## bare Cu(111) versus amorphous TiO2 with 4.1 OH per nm², initial uptake of (cyclopentadienyl)tris(dimethylamido)hafnium with no inhibitor, precursor at 10 Pa
transition-state theory on optB88-vdW//r2SCAN+rVV10 (no better than guessing on published processes) results
remark: r2SCAN+rVV10 missed its lab check on sticking probabilities; first steps on ideal surfaces, not a film's selectivity; one patch of a glass that a learned potential made; this approach missed its lab check on selectivity; uptake on Cu(111) may be too high; uptake on TiO2 may be too high
log10 of the uptake rate on Cu(111) over that on TiO2 (150 °C): -0.1
log10 of the uptake rate on Cu(111) over that on TiO2 (250 °C): -0.8
log10 of the uptake rate on Cu(111) over that on TiO2 (350 °C): -1.6